Calculated properties

trigonal In4GaAlAs6 (P3m1, No. 156); PBEsol; Hill-averaged shear modulus GH 28.86 GPa; polycrystalline Young's modulus (Hill) 74.47 GPa; second-order elastic constant C11 99.56 GPa; second-order elastic constant C12 42.94 GPa; second-order elastic constant C13 31.64 GPa; second-order elastic constant C33 121.3 GPa
Li2ZnSnS4 (I-42m); PET-OMAD-S (machine-learned potential); Hill-averaged shear modulus GH 18.50 GPa; polycrystalline Young's modulus (Hill) 48.64 GPa; second-order elastic constant C11 63.00 GPa; second-order elastic constant C12 42.78 GPa; second-order elastic constant C13 32.82 GPa; second-order elastic constant C33 54.66 GPa
monoclinic Ti7MnGe4 (C2/m, No. 12); PET-OMat-S (machine-learned potential); Hill-averaged shear modulus GH 57.28 GPa; polycrystalline Young's modulus (Hill) 151.3 GPa; frequency of the highest optical mode at Γ in the computed cell 353.6 cm^-1; Poisson's ratio (Hill) 0.321; longitudinal sound speed in the polycrystalline material 6.012 km/s; polycrystalline transverse sound velocity 3.087 km/s
orthorhombic LaPdZn2Al (Imm2, No. 44); MACE-MPA-0 (machine-learned potential); Hill-averaged shear modulus GH 21.33 GPa; polycrystalline Young's modulus (Hill) 57.76 GPa; Poisson's ratio (Hill) 0.354; longitudinal sound speed in the polycrystalline material 3.754 km/s; polycrystalline transverse sound velocity 1.786 km/s; Debye temperature from elastic constants 220.3 K
ScBi2AsSe4Te2 (Cm); PET-OMAD-S+D3(BJ) (machine-learned potential); Hill-averaged shear modulus GH 26.40 GPa; polycrystalline Young's modulus (Hill) 67.24 GPa; frequency of the highest optical mode at Γ in the computed cell 246.7 cm^-1; ScAs3Se4Te2–ScBi3Se4Te2 mixing energy (Cm endmembers as reference) 15.05 meV per atom; Poisson's ratio (Hill) 0.274
monoclinic FrRbKH3 (C2/m, No. 12); PET-MAD-S 1.6 (machine-learned potential); Hill-averaged shear modulus GH 9.45 GPa; polycrystalline Young's modulus (Hill) 23.11 GPa; frequency of the highest optical mode at Γ in the computed cell 725.8 cm^-1; FrK2H3–FrRb2H3 mixing energy (P-3m1 endmembers as reference) 1.496 meV per atom; Poisson's ratio (Hill) 0.223; longitudinal sound speed in the polycrystalline material 2.771 km/s
Zr3In (Pmmm); PET-OMat-S (machine-learned potential); Hill-averaged shear modulus GH 40.30 GPa; polycrystalline Young's modulus (Hill) 104.9 GPa; Poisson's ratio (Hill) 0.301; longitudinal sound speed in the polycrystalline material 4.469 km/s; polycrystalline transverse sound velocity 2.383 km/s; Debye temperature from elastic constants 279.8 K
triclinic BeCd2Hg2Te5 (P1, No. 1); PET-OMat-S (machine-learned potential); Hill-averaged shear modulus GH 16.52 GPa; polycrystalline Young's modulus (Hill) 43.19 GPa; frequency of the highest optical mode at Γ in the computed cell 399.0 cm^-1; BeCd4Te5–BeHg4Te5 mixing energy (I-4 endmembers as reference) 2.367 meV per atom; Poisson's ratio (Hill) 0.307; longitudinal sound speed in the polycrystalline material 3.056 km/s
Ag2Zn2AlGaSe6 (P1); PBEsol; Hill-averaged shear modulus GH 21.59 GPa; polycrystalline Young's modulus (Hill) 57.99 GPa; Poisson's ratio (Hill) 0.343; longitudinal sound speed in the polycrystalline material 4.101 km/s; polycrystalline transverse sound velocity 2.003 km/s
tetragonal Ti4PtPd (P4/mmm, No. 123); PET-OMat-S (machine-learned potential); Hill-averaged shear modulus GH 57.57 GPa; polycrystalline Young's modulus (Hill) 152.1 GPa; second-order elastic constant C11 200.0 GPa; second-order elastic constant C12 132.0 GPa; second-order elastic constant C13 109.2 GPa; second-order elastic constant C33 179.2 GPa
tetragonal MgZnSi2P4 (I-4, No. 82); PET-MAD-S 1.6+D3(BJ) (machine-learned potential); Hill-averaged shear modulus GH 44.28 GPa; polycrystalline Young's modulus (Hill) 112.5 GPa; second-order elastic constant C11 124.5 GPa; second-order elastic constant C12 57.51 GPa; second-order elastic constant C13 63.98 GPa; second-order elastic constant C33 113.5 GPa
V6RuCo (Pm-3); PET-OMat-S (machine-learned potential); Hill-averaged shear modulus GH 90.57 GPa; polycrystalline Young's modulus (Hill) 237.8 GPa; second-order elastic constant C11 379.6 GPa; second-order elastic constant C12 127.2 GPa; second-order elastic constant C44 72.36 GPa; Poisson's ratio (Hill) 0.312
NbPd2 (Immm); PET-OMAD-S (machine-learned potential); Hill-averaged shear modulus GH 81.92 GPa; polycrystalline Young's modulus (Hill) 216.6 GPa; Poisson's ratio (Hill) 0.322; longitudinal sound speed in the polycrystalline material 5.304 km/s; polycrystalline transverse sound velocity 2.718 km/s; Debye temperature from elastic constants 365.4 K
cubic ZrAgAu4 (F-43m, No. 216); EAM (force field); Hill-averaged shear modulus GH 29.57 GPa; polycrystalline Young's modulus (Hill) 82.69 GPa; second-order elastic constant C11 163.5 GPa; second-order elastic constant C12 121.5 GPa; second-order elastic constant C44 37.23 GPa; Poisson's ratio (Hill) 0.398
Mo4C3 (R3m); PET-OMat-S (machine-learned potential); Hill-averaged shear modulus GH 111.2 GPa; polycrystalline Young's modulus (Hill) 294.3 GPa; second-order elastic constant C11 427.2 GPa; second-order elastic constant C12 174.0 GPa; second-order elastic constant C13 208.9 GPa; second-order elastic constant C33 462.7 GPa
hexagonal TiTaInC (P-6m2, No. 187); PET-OMAD-S (machine-learned potential); Hill-averaged shear modulus GH 92.22 GPa; polycrystalline Young's modulus (Hill) 228.4 GPa; second-order elastic constant C11 265.7 GPa; second-order elastic constant C12 71.59 GPa; second-order elastic constant C13 94.18 GPa; second-order elastic constant C33 259.3 GPa
rhombohedral BiAlO3; PBEsol; Hill-averaged shear modulus GH 81.96 GPa; polycrystalline Young's modulus (Hill) 206.1 GPa; second-order elastic constant C11 308.6 GPa; second-order elastic constant C12 121.9 GPa; second-order elastic constant C13 52.47 GPa; second-order elastic constant C33 232.8 GPa
L12 TiNi3; EAM (force field); Hill-averaged shear modulus GH 60.05 GPa; polycrystalline Young's modulus (Hill) 157.8 GPa; second-order elastic constant C11 183.9 GPa; second-order elastic constant C12 119.5 GPa; second-order elastic constant C44 91.02 GPa; Poisson's ratio (Hill) 0.314
tetragonal SrAgPd2Ga (I-4m2, No. 119); PET-OMAD-S (machine-learned potential); Hill-averaged shear modulus GH 17.57 GPa; polycrystalline Young's modulus (Hill) 49.17 GPa; second-order elastic constant C11 96.31 GPa; second-order elastic constant C12 60.41 GPa; second-order elastic constant C13 79.74 GPa; second-order elastic constant C33 125.5 GPa
trigonal BaMg2O3 (P-3m1, No. 164); PBEsol; Hill-averaged shear modulus GH 56.24 GPa; polycrystalline Young's modulus (Hill) 144.5 GPa; second-order elastic constant C11 171.1 GPa; second-order elastic constant C12 87.68 GPa; second-order elastic constant C13 60.25 GPa
Bi2ZrO5 (Cmc21); PET-OMat-S (machine-learned potential); Hill-averaged shear modulus GH 29.19 GPa; polycrystalline Young's modulus (Hill) 60.10 GPa; Poisson's ratio (Hill) 0.029; longitudinal sound speed in the polycrystalline material 2.920 km/s; polycrystalline transverse sound velocity 2.034 km/s; Debye temperature from elastic constants 254.3 K
trigonal LaZrPd2Ge2 (P-3m1, No. 164); SevenNet-0 (machine-learned potential); Hill-averaged shear modulus GH 23.12 GPa; polycrystalline Young's modulus (Hill) 64.34 GPa; second-order elastic constant C11 161.0 GPa; second-order elastic constant C12 109.1 GPa; second-order elastic constant C13 77.55 GPa; second-order elastic constant C33 96.72 GPa
tetragonal InGa2P2As (I-4m2, No. 119); PET-OMat-S (machine-learned potential); Hill-averaged shear modulus GH 36.58 GPa; polycrystalline Young's modulus (Hill) 92.28 GPa; second-order elastic constant C11 120.9 GPa; second-order elastic constant C12 25.03 GPa; second-order elastic constant C13 47.29 GPa; second-order elastic constant C33 98.44 GPa
SrPtZn2Ga (Imm2); PET-MAD-S 1.6 (machine-learned potential); Hill-averaged shear modulus GH 23.77 GPa; polycrystalline Young's modulus (Hill) 63.84 GPa; Poisson's ratio (Hill) 0.343; longitudinal sound speed in the polycrystalline material 3.536 km/s; polycrystalline transverse sound velocity 1.729 km/s; Debye temperature from elastic constants 212.4 K